LaAgCdAs2 in P3m1 by r2SCAN shifted to the HSE06 gap -> refractive index at 589 nm (across c) 5.14, refractive index at 589 nm (along c) 5.53
Pr3Si2S8I in C2/c by r2SCAN shifted to the HSE06 gap -> refractive index at 589 nm (at 24° from c) 2.51, refractive index at 589 nm (along b) 2.52, refractive index at 589 nm (at 16° from a) 2.54
MgAl$_2$Se$_4$ in I$\bar{4}$2m by r2SCAN+rVV10 shifted to the HSE06 gap -> refractive index at 589 nm (across c) 2.38, refractive index at 589 nm (along c) 2.36
FePdBr$_6$ in C2/m by r2SCAN+U+rVV10 shifted to the HSE06 gap -> refractive index at 589 nm (at 34° from a) 3.90, refractive index at 589 nm (at 54° from c) 3.18, refractive index at 589 nm (along b) 3.64
SrLaAuS$_3$ in Cmcm by r2SCAN shifted to the HSE06 gap -> refractive index at 589 nm (along a) 2.75, refractive index at 589 nm (along b) 2.67, refractive index at 589 nm (along c) 2.71
Ga$_2$SnGeS$_6$ in Fdd2 by r2SCAN+rVV10 shifted to the HSE06 gap -> refractive index at 589 nm (along a) 2.65, refractive index at 589 nm (along b) 2.73, refractive index at 589 nm (along c) 2.61
Y$_2$NiCoO$_6$ in R$\bar{3}$ by r2SCAN+U shifted to the HSE06 gap -> refractive index at 589 nm (across c) 3.87, refractive index at 589 nm (along c) 3.81
Hf$_2$CoRhBi$_2$ in Pm by r2SCAN shifted to the HSE06 gap -> refractive index at 589 nm (at 18° from a) 5.34, refractive index at 589 nm (along b) 5.35, refractive index at 589 nm (at 28° from c) 5.41
AuSeBr in Pnma by r2SCAN+rVV10 shifted to the HSE06 gap -> refractive index at 589 nm (along a) 4.59, refractive index at 589 nm (along b) 4.81, refractive index at 589 nm (along c) 4.42
MgMnScS4 in C2/c by r2SCAN shifted to the HSE06 gap -> refractive index at 589 nm (at 59° from c) 2.00, refractive index at 589 nm (at 16° from a) 2.60, refractive index at 589 nm (along b) 2.69
RbKAu$_2$F$_8$ in I$\bar{4}$ by r2SCAN shifted to the HSE06 gap -> refractive index at 589 nm (across c) 1.69, refractive index at 589 nm (along c) 1.47
ordered Sn$_{0.25}$Ge$_{0.75}$O$_2$ in Immm by r2SCAN shifted to the HSE06 gap -> refractive index at 589 nm (along a) 2.01, refractive index at 589 nm (along b) 1.93, refractive index at 589 nm (along c) 1.94